- SiI<sub>3</sub>N(C(CH<sub>3</sub>)(NCH<sub>3</sub>))(CH<sub>3</sub>)* → SiI<sub>2</sub>N(C(CH<sub>3</sub>)(NCH<sub>3</sub>))(CH<sub>3</sub>)* + I* on the Si-terminated IrSi(011) surface (b < a < c): harmonic transition-state theory on RPBE//rev-vdW-DF2 log10 of the reverse rate constant in s⁻¹ at 300 °C, per site at unit coverages -8.2, base-10 logarithm of the reactive sticking coefficient at 300 °C -12.8
- a-SiO<sub>2</sub> with an OH site density of 4.1 sites/nm², MoOCl4 adsorbed on a full inhibitor layer of (dimethylamino)trimethylsilane (bound by SiMe3(NMe2) + H* → SiC3H9* + C2H7N; 2.8 per nm²), less one molecule per cell,, supercell area of 1.45 nm²: transition-state theory on r²SCAN+rVV10 (remark: not checked against measurements; one patch of a glass that a learned potential made; the slab has a lower form; with estimated vibrations) Arrhenius activation energy of molecular desorption at 400 °C 0.48 eV, log10 of the prefactor of molecular desorption in s⁻¹ at 400 °C 16.6, log10 k<sub>des</sub> (k<sub>des</sub> in s⁻¹) for desorption of the intact molecule at 250 °C 11.9, log10 k<sub>des</sub> (k<sub>des</sub> in s⁻¹) for desorption of the intact molecule at 400 °C 13.0
- MoCl5 adsorbed on bare W(110), coverage 0.88 per nm², intact: r²SCAN+rVV10 (remark: at best metastable, as a reacted form is lower in r2SCAN+rVV10) surface distortion energy 0.39 eV, adsorbate deformation energy 2.96 eV, ΔE<sub>int</sub> of the deformed adsorbate and slab -9.91 eV, dispersion component of the adsorption energy from the nonlocal correlation functional -0.92 eV, adsorption-induced change in zero-point energy 0.01 eV, highest adsorbate harmonic frequency 331 cm-1
- diamond cubic Si, pair made of a substitutional platinum dopant and a substitutional carbon dopant, charge -1, spin 1/2, about Cs symmetry, nucleus: Si with 1 Pt at 2.34 Å and 3 Si at 2.36 to 2.41 Å, 2.34 Å from the atom with the most spin, mean of 2 alike: hybrid DFT (HSE06) (remark: rough, as it's sensitive to the k-mesh; the isotropic part lacks core polarization) ²⁹Si Fermi contact term -26.9 MHz, b(²⁹Si) (A∥ = a + 2b) -3.95 MHz
- bond scission in adsorbed N<sub>2</sub>H<sub>4</sub> to give 2 NH<sub>2</sub>* on Cu(111): harmonic transition-state theory on optB88-vdW//rev-vdW-DF2 (remark: the same calculation in rev-vdW-DF2 missed its lab check on barriers) log10(k<sub>f</sub>/s⁻¹) at 200 °C 6.0, log10(k<sub>f</sub>/s⁻¹) at 300 °C 7.2, log10(k<sub>f</sub>/s⁻¹) at 400 °C 8.1, log10 of the reverse rate constant in s⁻¹ at 300 °C, per site at unit coverages -0.8, base-10 logarithm of the reactive sticking coefficient at 300 °C -1.8
- amorphous HfO2 with 6.7 OH per nm², reaction O-H* + Ti(NMe2)4 → O-Ti(NMe2)3* + HNMe2 (Ti(NMe2)4 = tetrakis(dimethylamido)titanium), 1.19 nm² cell: rev-vdW-DF2//r²SCAN+rVV10 (remark: not checked against measurements; one patch of a glass that a learned potential made; other bonds change too) adsorbed-product state energy with respect to the isolated reactants -2.19 eV, E(separated products) − E(separated reactants) -1.48 eV, product desorption energy 0.71 eV
- aqueous Ga-O scission with HF as the etching species (Ga(OH)<sub>2</sub>(H<sub>2</sub>O)-OGa(OH)<sub>2</sub>(H<sub>2</sub>O) cluster for Ga<sub>2</sub>O<sub>3</sub>), with 3 extra explicit water molecules and 1 M etchant, route where the new group first attaches to the metal: B3LYP-D4/C-PCM (remark: this method missed its lab check; the metal has fewer neighbors than in many solids, so may react far more easily than its film; the metal may hold too few waters; ωB97M-V's barriers on metals are below measured ones; forms with a further bridge, which can be much lower, were left out) Gibbs energy change at 25 °C on going from the structure at the foot of the ωB97M-V barrier to the one at its top 39.7 kJ/mol
- reaction Ru(dmbd)(CO)3* → Ru(dmbd)(CO)2* + CO* on Ru(0001) precovered with 1.3 dmbd per nm², 1.59 nm² cell, dmbd: 2,3-dimethylbutadiene: RPBE//rev-vdW-DF2 (remark: the top lies below the separated reactants or products) E<sub>TS</sub> − E(gas-phase reactant) -0.57 eV, coverage-induced shift of the transition-state energy from its clean-surface value, both relative to the gas phase 0.38 eV
- gaseous 2,4-dimethyl-1,3-pentadiene (Hdmpd), C atom (bonded to 3 C; the higher in binding energy of 2 such), isolated molecule: RPBE ΔSCF on r²SCAN+rVV10 geometries C 1s core ionization energy (vacuum-level reference, calibrated using one measured peak) 290.36 eV, E<sub>B</sub>(C 1s) − E<sub>B</sub>(C 1s of C bonded to 4 H in gas-phase CH<sub>4</sub>) -0.48 eV
- MoS<sub>2</sub> monolayer on a polar single-layer CuInP<sub>2</sub>S<sub>6</sub> substrate, 2×2-on-1×1 heterostructure, misfit strain in the polar layer, its Cu side in contact, its dipole directed toward MoS<sub>2</sub>: r²SCAN+rVV10 (remark: not checked against measurements) VBO (MoS<sub>2</sub> − polar layer) 0.135 eV, E<sub>v</sub> of MoS<sub>2</sub> (vacuum level below the polar layer set to zero) -6.569 eV, conduction band discontinuity, E<sub>c</sub>(MoS<sub>2</sub>) − E<sub>c</sub>(polar layer) 0.162 eV, E<sub>CB</sub> of MoS<sub>2</sub> on the vacuum scale (zero in the vacuum beneath the polar layer) -4.836 eV
- Cu2O(100) with 5.6 bridging OH per nm² (a model of copper's native oxide), reaction Ru(EtCp)2 → C14H17Ru* + H* (by C-H scission, and then H2O leaves to the gas; Ru(EtCp)2 = bis(ethylcyclopentadienyl)ruthenium) at a full inhibitor layer of acetylacetone (enol) (bound by Hacac + OH* → C5H7O2* + H2O; 2.8 per nm²), 1.43 nm² cell: optB88-vdW//r²SCAN+rVV10 (remark: not checked against measurements) transition-state level, with the zero of energy at the separated reactants 2.11 eV, activation energy E<sub>a</sub> referenced to the adsorbed state 2.94 eV, inhibitor-induced shift in transition-state energy (inhibited minus uninhibited surface, each at its best site) 1.62 eV, adsorbed-product state energy with respect to the isolated reactants 1.40 eV, E(separated products) − E(separated reactants) 2.94 eV
- Ni(CH3C(O)CHC(CH2)O) adsorbed on Ni/Si-terminated NiSi(010) (axes b < a < c): rev-vdW-DF2 longest intra-adsorbate C-C bond length 1.51 Å, d<sub>max</sub>(C-O) within the adsorbate 1.38 Å, Ni–C bond distance in the adsorbate 2.24 Å, Ni–O bond distance in the adsorbate 2.02 Å
- fourth intermediate in the aqueous cleavage of the Si-N bond of Si(NH2)2F-NHSiH3 (a cluster model of silicon nitride) by NH3, 3 further explicit waters, etchant at 1 mol/L, associative path; at this point: adduct: B3LYP-D4/C-PCM Si–N distance to the leaving group 1.956 Å, d(Si–O) of the new bond 1.727 Å, bond angle between the newly attached and departing groups 92 degrees
- 3C-SiC, pair made of hydrogen in an interstitial position and a silicon monovacancy, 3C polytype, charge 0, spin 3/2, about C3v symmetry, nucleus: H with 1 C at 1.10 Å, part of the defect, 2.54 Å from the atom with the most spin: PBEsol on HSE06 geometries (remark: a state with opposed spins is lower; not HSE06's ground state) A<sub>iso</sub>(¹H) 8.57 MHz, ¹H dipolar hyperfine coupling T (A∥ = a<sub>iso</sub> + 2T) 2.61 MHz, site spin magnetisation (Voronoi-cell integration) 0.094 electrons
- beta-Ga<sub>2</sub>O<sub>3</sub>, pair made of hydrogen in an interstitial position and a sulfur-on-oxygen substitution, charge +1, at a 3-fold site of O, C1 symmetry, local vibrational mode: the 2nd highest of 2, a bend or wag of H across its bond to O: PBEsol at r²SCAN's lattice (remark: the structure may be metastable in r2SCAN) harmonic wavenumber 973 cm-1
- Hf<sub>0.5</sub>Zr<sub>0.5</sub>O<sub>2</sub>:Al (Pca2₁, 18.8% cation-site substitution, 4.69% of O sites vacant for charge balance), zero stress, single Hf<sub>13</sub>Zr<sub>13</sub>Al<sub>6</sub>O<sub>61</sub> SQS, single domain, axis 1 ∥ long axis, axis 3 ∥ P (fluorite reference): DFT (r2SCAN) (remark: not checked against measurements) C44 77 GPa, C55 65 GPa, C66 88 GPa